## Y24ZnTa8N32 (space group Fmmm), no spin
r2SCAN results
volume: 13.4 Å³/atom

## monoclinic Nb16 O80 Sn1 V15 (space group Cm, #8)
r2SCAN results
enthalpy of formation: -2.66 eV per atom

## orthorhombic Cu1 Ge1 Zr1 (space group Pnma, #62)
PBEsol results
calculated density: 7.99 g/cm3
formation energy with respect to competing phases: -40 meV/atom
density of states at the Fermi level: 0.43 per eV per atom

## beta-PbO (space group Pbcm, #57)
the RPA on parting layers (on PBEsol's orbitals, with rev-vdW-DF2's spacing and relaxation) results
exfoliation energy per unit area at the RPA level: 19.4 meV/Å^2

## LaPtIn (space group P-62m)
r2SCAN results
calculated density: 10.35 g/cm3
formation energy with respect to competing phases: -62 meV/atom
cohesive energy per atom: 5.11 eV per atom
density of states at the Fermi level: 0.79 per eV per atom

## tetragonal Ba6 Bi3 O2 (space group I4/mmm, #139)
r2SCAN+rVV10 results
surface energy of the most stable facet and termination: 0.32 J m⁻²
WF of the most easily formed facet in its most stable termination: 3.30 eV

## tetragonal Al2 Co1 Fe1 (space group P4/mmm, #123)
r2SCAN results
volume: 11.7 Å³/atom

## rhombohedral C1 N1 Ti2 (10-14) surface (space group R-3m, #166)
r2SCAN results
meta-GGA (r2SCAN) adsorption energy for *O: 0.138 eV

## monoclinic O1 S13 Sc10 (space group Pm, #6), nonmagnetic calculation
r2SCAN results
calculated density: 3.29 g/cm3
cohesive energy per atom: 5.63 eV per atom
density of states at the Fermi level: 0.155 per eV per atom

## cubic Ge32 Pd1 Si31 (space group P-43m, #215)
r2SCAN results
bulk modulus B<sub>0</sub>: 84 GPa

## tetragonal N2 S4 (space group P4<sub>2</sub>nm, #102), C atom occupying a N lattice site (C<sub>N</sub>)
r2SCAN+rVV10, against HSE06's band edges results
ionization energy of the deepest defect level, measured from the nearer band edge: 0.63 eV
donor level below the CBM: 2.04 eV
dopant acceptor level above the VBM: 1.48 eV

## orthorhombic S2 Sc2 Te1 (space group Immm, #71)
derived from HSE06, and from the study of doping limits (r2SCAN, against HSE06's band edges) results
Fermi energy range ΔE<sub>F</sub> between the two doping limits: 1.45 eV